Simulation summary

| formula | symmetry | system | method | remark | Seebeck coefficient at 300 K (doping 1e+18 per cm³) [μV/K] | Seebeck coefficient at 300 K (doping 1e+19 per cm³) [μV/K] | Seebeck coefficient at 300 K (doping 1e+20 per cm³) [μV/K] | Seebeck coefficient at 300 K (doping 1e+21 per cm³) [μV/K] |
|---|---|---|---|---|---|---|---|---|
| Mg<sub>3</sub>N<sub>6</sub>TiZr<sub>2</sub> | C2/m | electrons | HSE06 + SOC | - | -490 | -298 | -131 | -37 |
| ordered BaTe<sub>0.5</sub>Se<sub>0.5</sub> | Pmmn | holes | r2SCAN + SOC | - | 466 | 278 | 143 | 47 |
| O<sub>9</sub>Pb<sub>3</sub>Ti<sub>2</sub>Zr | Pmm2 | holes | r2SCAN + SOC | - | 493 | 298 | 125 | 31 |
| BaBiNO<sub>5</sub> | Cm | electrons | HSE06 + SOC | - | -619 | -421 | -228 | -73 |
| AlBiCu<sub>2</sub>Se<sub>4</sub> | I-42m | electrons | HSE06 + SOC | - | -494 | -298 | -110 | -27 |
| In<sub>2</sub>P<sub>2</sub>Sr | R-3m | electrons | r2SCAN + SOC | The undoped crystal's own electrons and holes change the coefficient by 10 μV/K or more up to 10¹⁸ per cm³ at 900 K, and the second set's often at heavier doping and lower temperature too. Those values hang on the gap, and on giving electrons and holes the same relaxation time. r2SCAN usually makes a gap too narrow. HSE06 gives these bands a gap of 0.95 eV | -216 | -79 | -120 | -60 |
| germanium ditelluride | I-42d | holes | HSE06 + SOC | - | 375 | 194 | 81 | 38 |
| AgO<sub>3</sub>Te | P2<sub>1</sub>/m | holes | HSE06 + SOC | - | 644 | 446 | 253 | 94 |
| CsH<sub>4</sub>LiN<sub>2</sub> | P6<sub>2</sub>22 | holes | HSE06 + SOC | The holes are so heavy that they may hop rather than move in bands, which the calculation assumes | 771 | 573 | 373 | 166 |
| C<sub>4</sub>H<sub>12</sub>N<sub>12</sub>Na<sub>2</sub>O<sub>6</sub> | C2/m | holes | r2SCAN + SOC | The holes are so heavy that they may hop rather than move in bands, which the calculation assumes | 704 | 506 | 307 | 101 |
| AgAuSe<sub>3</sub>Te | P2<sub>1</sub>/m | electrons | r2SCAN + SOC | The undoped crystal's own electrons and holes change the coefficient by 10 μV/K or more up to 10¹⁹ per cm³ at 300 K, up to 10²⁰ at 600 K and up to 10²⁰ at 900 K, and the second set's often at heavier doping and lower temperature too. Those values, of which some even have their sign reversed, hang on the overlap, and on giving electrons and holes the same relaxation time. r2SCAN can close a real gap. HSE06 gives these bands a gap of 0.28 eV | 11 | -34 | -72 | -40 |
| TaPtGa | F-43m | holes | HSE06 + SOC | - | 579 | 382 | 193 | 63 |